DFT results

With DFT-r2SCAN, we obtain for Ti4TlAlC2 in P-6m2 a theoretical electronic band gap of 0.00 eV.